Computed values

1. polar o-Hf0.5Zr0.5O2 with 6.25% of the cations replaced by Al and 1.56% of the O sites left vacant as compensation, clamped to the polar phase's (001) plane at -2% biaxial strain, in its own lowest orientation, one quasi-random Hf15Zr15Al2O63 cell: r2SCAN+rVV10 Bader charge of Al (average) 2.59 e, Bader charge of Hf (average) 2.73 e, Bader charge of Zr (average) 2.68 e, Bader charge of O (average) -1.37 e
2. Ru(0001) (clean), band of the umbrella of CH3 bonded to C (one mode per cell) at the reacting site after the step EtSH → SEt* + H* (EtSH dissociates at a bond to H), 1.0 nm² cell: rev-vdW-DF2 (remark: not checked against measurements; the product may have lower forms) per-cell infrared absorption intensity for light polarized normal to the surface 0.1 km/mol
3. gas-phase ion-pair formation e⁻ + P(NMe2)3 → P(NMe2)2⁺ + NMe2⁻ + e⁻: r2SCAN-D4//ωB97X-D3(BJ) (remark: not checked against measurements) thermochemical reaction threshold ΔE(0 K) 7.73 eV
4. amorphous Si3N4 with 4.3 NH2 and 4.3 NH per nm², reaction [C5HF6O2]* + RuO4 → [C5HF6O2]O2RuO2* at a full inhibitor layer of hexafluoroacetylacetone (enol) (bound by Hhfac + NH2* → C5HO2F6* + NH3; 1.7 per nm²), less one molecule per cell,, 1.16 nm² cell: HSE06-D3(BJ)//r2SCAN+rVV10 (remark: not checked against measurements; its edge-sharing tetrahedra may be unusually reactive; one patch of a glass that a learned potential made; the slab has a lower form) energy of the transition state with respect to the separated reactants 0.03 eV, activation barrier from the adsorbed state 0.68 eV, ΔE, separated reactants → adsorbed products -2.07 eV
5. the aqueous cleavage of the Si-Ge bond of SiH2(OH)-GeH3 (a cluster model of SiGe) by HF, 3 further explicit waters, etchant at 1 mol/L, associative path: PBE0-D3(BJ)/SMD//B3LYP-D4 (remark: this method missed its lab check; ωB97M-V's barriers for Ge and SiGe are far above those from measured etch rates) Gibbs free energy of activation ΔG‡ at 25 °C for the greatest climb from the reactants or any previously reached minimum 64.7 kJ mol⁻¹, log10 of the Eyring rate constant per bond (s⁻¹) at 25 °C and 1 M etchant 1.5
6. alpha-germanium, substitutional I atom: DD-RSH-CAM (remark: this method missed its lab check) lowest stable net charge 0.00 e
7. Ti single atom on defective free-standing 1H-WSe2 monolayer with a seven-atom vacancy (1 W + its 6 Se neighbours): rev-vdW-DF2 on r2SCAN+rVV10 geometries (remark: the same calculation in r2SCAN+rVV10 missed its lab check; includes a lasting relaxation of the sheet; the empty opening is metastable) binding energy at the most stable site, relative to the free atom (positive = bound) 7.14 eV, energy relative to an adatom on the pristine sheet at its deepest site -5.39 eV
8. a-InGaZnO (In:Ga:Zn = 1:3:2) with one O atom replaced by N, at an O site originally bonded to Ga at 1.84 Å, Zn at 1.88 Å, In at 2.22 Å: HSE06 (remark: a learned potential made the glass; not checked against measurements, and a related check on crystals missed; a single hole may be bound too weakly; one site in one model) effective U parameter (correlation energy) 0.32 eV
9. tetragonal Mo5Si3 in I4/mcm: r2SCAN + spin-orbit coupling (remark: not checked against measurements) total Fermi surface area, summed over both spins 18.9 Å⁻², Fermi velocity averaged over the Fermi surface 3.77 ×10⁵ m/s, DOS at EF 0.488 states/(eV atom)
10. gas-phase dissociative electron attachment e⁻ + CuCp(OH) → CuCp⁻ + OH: PBE0-D3(BJ)//ωB97X-D3(BJ) (remark: not checked against measurements; the double hybrid and the other functionals disagree; a structure keeps a stray imaginary mode) thermochemical reaction threshold ΔE(0 K) 2.10 eV
11. NiSi (nickel monosilicide) in Pmmn, r2SCAN structure, axes a < b < c: LAK + Boltzmann transport with a constant mean free path (remark: not checked against measurements) orbital MR (B ⊥ I, Bλ = 100 T nm, three-axis average) 0.73 %, orbital MR (B ⊥ I, Bλ = 1000 T nm, three-axis average) 31 %, three-axis-averaged longitudinal orbital magnetoresistance at Bλ = 100 T·nm 0.41 %, three-axis-averaged longitudinal orbital magnetoresistance at Bλ = 1000 T·nm 13 %
12. an isolated pair of neutral S and Zr atoms, lowest electronic state found, relative to the separate atoms: scalar-relativistic CCSD(T) (remark: not checked against measurements; less sure, as one determinant describes the pair poorly) pair interaction energy at an interatomic distance of 1.1 Å 75.58 eV, pair interaction energy at an interatomic distance of 1.2 Å 48.63 eV
13. Mo(110) (clean surface), surface Mo atom (bonded to 14 Mo; 2.1 Å below the surface's top heavy atom; one of 16 alike): RPBE ΔSCF on r2SCAN+rVV10 geometries Mo 3d5/2 binding energy (referenced to the Fermi level, calibrated to one measured line) 228.02 eV, EB(Mo 3d5/2) − EB(substrate Mo 3d5/2) 0.12 eV
14. CH3C* dissociation to CH2C* + H* on Ni-terminated δ-Ni2Si(100) (cell axes ordered b < a < c): r2SCAN+rVV10//rev-vdW-DF2 (remark: the same calculation in rev-vdW-DF2 missed its lab check) reaction barrier measured from the adsorbed reactant 0.46 eV
15. unmodified tungsten (110), ordered monolayer of the carboxylic acid C11H5F17O2 (R-COOH → RCOO* + ½ H2, R = 1H,1H,2H,2H-perfluorodecyl), 3.54 molecules per nm², 1 per cell: optB88-vdW on rev-vdW-DF2 geometries (remark: not checked against measurements; noisy by about 0.05 eV) substrate work function before coating 5.06 eV
16. AlN(0001) with 3/4 ML NH2 and 1/4 ML NH3 on the top-layer Al atoms, reaction N-H* + Ru(PhEt)(Et-chd) → N-Ru(PhEt)(Et-chd·H)* (Ru(PhEt)(Et-chd) = (1-ethyl-1,4-cyclohexadiene)(ethylbenzene)ruthenium), 1.00 nm² cell, gas at 10 Pa: transition-state theory on ωB97M-V//r2SCAN+rVV10 (remark: r2SCAN+rVV10 missed its lab check on sticking probabilities; a lower path may exist; crowded by its periodic images; the polar slab has an unscreened field; with estimated vibrations) log10 k_fwd (k_fwd in s⁻¹, adsorbed reactant) at 250 °C -19.3
17. HfO2 in the orthorhombic Pbcn structure with 3.12% Ti substitution on the cation sublattice, stress-free, one quasi-random Hf31TiO64 cell: r2SCAN+rVV10 cell volume divided by the number of cation sites 36.23 Å³
18. dissociative electron attachment to gas-phase GeHCl yielding Cl⁻ and GeH: PBE0-D3(BJ)//ωB97X-D3(BJ) (remark: not checked against measurements) thermochemical reaction threshold ΔE(0 K) 0.52 eV
19. CF2* → CF* + F* on Rh(211): harmonic transition-state theory on RPBE//rev-vdW-DF2 log10 of the forward rate coefficient in s⁻¹ at 200 °C 3.6, log10 of the forward rate coefficient in s⁻¹ at 300 °C 5.2, log10 of the forward rate coefficient in s⁻¹ at 400 °C 6.4, log10 of the reverse rate constant in s⁻¹ at 300 °C, per site at unit coverages -1.5
20. the reaction TaNCl* → TaCl* + N* on N-terminated ε-TaN(10-11): optB88-vdW//rev-vdW-DF2 (remark: this method puts whole depositions too far uphill) reaction energy for separately adsorbed reactants and products 0.89 eV
21. Ca4Zr3O10 in P21/c: GGA-PBEsol (remark: the Ruddlesden-Popper cell can't hold tilts that may lower it) static dielectric constant ε0 (at 0 K) 27.1
22. amorphous In-Ga-Zn-O (In:Ga:Zn = 4:2:3), mean spectrum of 32 random O atoms, defect-free, 1 eV broadening, energy scale calibrated to ZnO's measured peak: LAK with a full core hole on r2SCAN geometries (remark: not checked against measurements; a learned potential made the glass) maximum cross section σ_max of the sole O K-edge absorption peak 0.85 Mb
23. Si dangling bond with two C back-bonds and one N back-bond near the nitridated SiO2/4H-SiC(11-20) interface, 0.6 Å into the 4H-SiC from interface 1, total charge 0, reaction: Si• + H2O → Si-OH + H: r2SCAN + harmonic transition-state theory (remark: one path at one site in one model; an end point may not be fully relaxed; more than one step, with one saddle converged; only H's modes are counted; no tunnelling; not checked against measurements) ratio of forward rate constants for H and D, kf(H)/kf(D), at 125 °C 5.5, ratio of forward rate constants for H and D, kf(H)/kf(D), at 400 °C 2.8
24. gaseous SnCpCl3⁺, doublet, cation of: trichloro(cyclopentadienyl)tin: ωB97X-D3(BJ) Hirshfeld charge of the tin atom 0.60 e, Cp ligand charge (Hirshfeld) 0.68 e, Hirshfeld atomic charge of each Cl -0.10 e, Hirshfeld ρs(Sn) 0.02, sum of Hirshfeld atomic spin populations over the Cp ligand 0.97, Hirshfeld spin population ρ_spin of each Cl 0.01